{"compound": "Ca2Au3P", "space_group": "R-3m", "method": "HSE06", "remark": "doubtful: it includes the strain energy of another functional's geometry", "enthalpy of formation [eV atom⁻¹]": -0.50}
{"compound": "NiAgBi4", "space_group": "P4/mmm", "method": "r²SCAN+rVV10", "remark": "doubtful: it includes the strain energy of another functional's geometry", "enthalpy of formation [eV atom⁻¹]": 0.10}
{"compound": "Sc3Ga", "space_group": "Pm-3m", "method": "r2SCAN", "enthalpy of formation [eV atom⁻¹]": -0.34}
{"compound": "CsMg3CdSb3", "space_group": "Pmm2", "method": "r2SCAN", "enthalpy of formation [eV atom⁻¹]": -0.55}